Formula, Symmetry, Case, Functional, Highest spin moment of any atom [μB]
Co2Ni11In9, C2/m, -, GGA-PBE, 0.860
Sn2NiB2O6, P21/c, -, r²SCAN, 1.680
SrMn6B4, "P-3m1, #164", -, GGA-PBE, 1.930
SrNi3In3, Pmmn, -, GGA-PBE, 0.000
Gd2Rh5CoB2, "P4/mbm, #127", -, PBE+U, 6.910
Mg3MnV8O16, Cm, -, PBE+U, 4.560
Sr2HfMnO6, P4/mmm, on the lattice of Sr2HfTiO6, GGA-PBE, 2.797
Mg3FeF8, "Cmmm, #65", shear strain of +5.4% between the [010] and [100] directions, TPSS, 3.417